Computed values

rev-vdW-DF2 gives ordered W0.5Mo0.5O3 (Amm2) (+3% biaxial strain in the (001) plane) an a of 3.876 Å, a b lattice parameter of 3.891 Å, a lattice parameter c of 13.85 Å, a mass per unit volume of 5.974 g/cm3, an average nearest-neighbor distance ⟨d_NN⟩ of 1.834 Å and a minimum first-shell distance around W of 1.712 Å.